DFT results

DFT (r2SCAN) run on Fe2IrPt8 [C2/m] finished: electrons per atom (filled shells, Fe 3d) = 6.4, band centre from the Fermi level (filled shells, Fe 3d) = -3.90 eV, electrons per atom (filled shells, Ir 5d) = 8.0, band centre from the Fermi level (filled shells, Ir 5d) = -2.94 eV, electrons per atom (filled shells, Pt 5d) = 9.0, band centre from the Fermi level (filled shells, Pt 5d) = -3.62 eV
DFT (r2SCAN) run on tetragonal SbSc5Sn2 [I4/mcm, No. 140] finished: electrons per atom (filled shells, Sb 5s) = 1.6, band centre from the Fermi level (filled shells, Sb 5s) = -10.04 eV, electrons per atom (filled shells, Sb 5p) = 4.0, band centre from the Fermi level (filled shells, Sb 5p) = -3.31 eV
DFT (r2SCAN) run on cubic In3S4 [Fd-3m, No. 227] finished: electrons per atom (filled shells, In 5s) = 1.1, band centre from the Fermi level (filled shells, In 5s) = -7.07 eV, electrons per atom (filled shells, In 5p) = 1.5, electrons per atom (filled shells, S 3p) = 4.6, band centre from the Fermi level (filled shells, S 3p) = -4.52 eV
DFT (r2SCAN) run on AgAlSiO4 [R3c] finished: electrons per atom (filled shells, O 2p) = 5.2, band centre from the valence band top (filled shells, O 2p) = -3.30 eV
r2SCAN+U run on trigonal Ag2CrFeO4 [P-3m1, No. 164] finished: electrons per atom (filled shells, O 2p) = 5.1, band centre from the valence band top (filled shells, O 2p) = -3.89 eV
DFT (r2SCAN) run on monoclinic Al3La2Zn2 [C2/m, No. 12] finished: electrons per atom (filled shells, Al 3p) = 2.5, band centre from the Fermi level (filled shells, Al 3p) = -2.54 eV
DFT (r2SCAN) run on Ca3Ga3TaSi2O14 [P321] finished: electrons per atom (filled shells, Si 3p) = 0.9, band centre from the valence band top (filled shells, Si 3p) = -3.50 eV, electrons per atom (filled shells, O 2p) = 5.1, band centre from the valence band top (filled shells, O 2p) = -1.97 eV
r2SCAN+rVV10 run on monoclinic La4PdSSe2 [P2/m, No. 10] finished: electrons per atom (filled shells, La 5d) = 2.1, band centre from the Fermi level (filled shells, La 5d) = -2.75 eV, electrons per atom (filled shells, La 4f) = 0.2, band centre from the Fermi level (filled shells, La 4f) = -2.65 eV, electrons per atom (filled shells, Pd 4d) = 9.2, band centre from the Fermi level (filled shells, Pd 4d) = -3.52 eV